Computed values

InGaSb$_{2}$ (001) [zincblende (100)] deposited on SiS$_{2}$ (010) / r2SCAN+rVV10 with HSE06 band edges / VBM of InGaSb$_{2}$ relative to SiS$_{2}$ 2.77 eV / CBM of InGaSb$_{2}$ relative to SiS$_{2}$ -0.991 eV
Cs$_{2}$Se$_{3}$ (110) deposited on triclinic HfZrO$_{4}$ (101) [baddeleyite (-101)], coincidence cell 2 / r2SCAN+rVV10 with HSE06 band edges / VBM of Cs$_{2}$Se$_{3}$ relative to HfZrO$_{4}$ 2.73 eV / CBM of Cs$_{2}$Se$_{3}$ relative to HfZrO$_{4}$ -0.998 eV
Cu$_{2}$O (110)/CaIn$_{2}$P$_{2}$ (10$\bar{1}$2) junction, coincidence cell 2 / r2SCAN+rVV10 / work of separation per unit area 1.87 J m-2 / closest atomic contact across the interface 2.13 Å / dipole-induced potential shift at the interface -0.769 eV
film of YPt$_{2}$ (110) on Mg$_{3}$Nb$_{6}$O$_{11}$ (11$\bar{2}$0) / r2SCAN+rVV10 with HSE06 band edges (remark: this method failed a lab check: a barrier's change between two metals on one substrate) / n-SBH 0.778 eV / p-SBH 0.403 eV
PbI$_{2}$ (0001) [4H polytype] deposited on RbSmO$_{2}$ (10$\bar{1}$4) / r2SCAN+rVV10 with HSE06 band edges (remark: 4f levels left out) / VBM of PbI$_{2}$ relative to RbSmO$_{2}$ -1.21 eV / CBM of PbI$_{2}$ relative to RbSmO$_{2}$ -3.90 eV
Hf$_{4}$Pd (I4/mmm, #139), temperature: 1200 / PET-MAD, by classical dynamics at 300 K / linear thermal expansivity at 300 K by molecular dynamics using a universal machine-learned force field 9.3 10⁻⁶/K
RbDyS$_{2}$ (0001) deposited on InP (111)A, coincidence cell 3 / r2SCAN+rVV10 with HSE06 band edges (remark: 4f levels left out) / VBM of RbDyS$_{2}$ relative to InP 0.862 eV / CBM of RbDyS$_{2}$ relative to InP 2.62 eV
BaZnO$_{2}$ (0001) deposited on ZnO (11$\bar{2}$0) / r2SCAN+rVV10 with HSE06 band edges / VBM of BaZnO$_{2}$ relative to ZnO 0.497 eV / CBM of BaZnO$_{2}$ relative to ZnO 1.96 eV
Fm-3m Au(111) on Fddd Ag2SeO4(001) / r2SCAN+rVV10 with HSE06 band edges (remark: this method failed a lab check: a barrier's change between two metals on one substrate) / n-SBH 0.788 eV / p-SBH 1.25 eV
AlGa$_{3}$N$_{4}$ (010) [wurtzite (11-20)] deposited on ZnSe (110) / r2SCAN+rVV10 with HSE06 band edges / VBM of AlGa$_{3}$N$_{4}$ relative to ZnSe -0.580 eV / CBM of AlGa$_{3}$N$_{4}$ relative to ZnSe 0.811 eV
ThN (100)/BaS (100) junction / r2SCAN+rVV10 / closest atomic contact across the interface 2.98 Å / dipole-induced potential shift at the interface 0.544 eV
AlInAs$_{2}$ (100) [zincblende (110)]/K$_{3}$Bi (10$\bar{1}$0) junction, coincidence cell 2 / r2SCAN+rVV10 / work of separation per unit area 0.572 J m-2 / closest atomic contact across the interface 2.86 Å / dipole-induced potential shift at the interface 2.08 eV
BiOI on GaS / r2SCAN+rVV10 / E$_{b}$ 11.8 meV/Å^2 / interfacial distance 3.61 Å / interface dipole (ID) -0.00859 eV
W$_{5}$Si$_{3}$ (101)/Ba$_{3}$P$_{2}$O$_{8}$ (0001) junction / r2SCAN+rVV10 (remark: this method failed a lab check: work of separation) / work of separation per unit area 0.769 J m-2
monolayer SnO on Pd(111) / r2SCAN+rVV10 with HSE06 band edges (remark: the sheet didn't stay whole; this method failed a lab check: a barrier's change between two contacts, against spectra) / n-SBH 1.86 eV / p-SBH 2.13 eV
Ta$_{5}$Ge$_{3}$ (211)/Th$_{3}$N$_{4}$ (0001) junction / r2SCAN+rVV10 (remark: this method failed a lab check: work of separation) / work of separation per unit area 2.40 J m-2
Cr (110) on top of SrO (001) / r2SCAN+rVV10 with HSE06 band edges / n-SBH 1.93 eV
C2/c Ba2ZnO3(010) on Pm-3m BaSnO3(110), fit 2 / r2SCAN+rVV10 with HSE06 band edges / VBM of Ba$_{2}$ZnO$_{3}$ relative to BaSnO$_{3}$ 2.13 eV / CBM of Ba$_{2}$ZnO$_{3}$ relative to BaSnO$_{3}$ 4.01 eV
ZrSi$_{2}$ (010)/Pd$_{7}$Se$_{4}$ (100) junction / r2SCAN+rVV10 / work of separation per unit area 3.31 J m-2 / closest atomic contact across the interface 2.30 Å / contact potential -0.921 eV
SnSb$_{2}$Te$_{4}$ (0001) deposited on InF$_{3}$ (01$\bar{1}$2) / r2SCAN+rVV10 with HSE06 band edges / VBM of SnSb$_{2}$Te$_{4}$ relative to InF$_{3}$ 5.74 eV / CBM of SnSb$_{2}$Te$_{4}$ relative to InF$_{3}$ -0.483 eV
Al$_{2}$TiO$_{5}$ (010) deposited on tetragonal ZrO$_{2}$ (101) / r2SCAN+rVV10 with HSE06 band edges / VBM of Al$_{2}$TiO$_{5}$ relative to ZrO$_{2}$ 0.00984 eV / CBM of Al$_{2}$TiO$_{5}$ relative to ZrO$_{2}$ -0.961 eV
NbSb$_{2}$ (001)/Cu$_{2}$GeS$_{3}$ (010) junction / r2SCAN+rVV10 / closest atomic contact across the interface 2.48 Å / dipole-induced potential shift at the interface -1.10 eV
Pd (111)/Ba$_{5}$Nb$_{4}$O$_{15}$ (0001) junction / r2SCAN+rVV10 (remark: this method failed a lab check: work of separation) / work of separation per unit area 0.764 J m-2
Pm-3n V3Si(110) on Pm-3n V3Ge(110), fit 3 / r2SCAN+rVV10 / work of separation per unit area 6.18 J m-2 / closest atomic contact across the interface 2.30 Å / contact potential 1.13 eV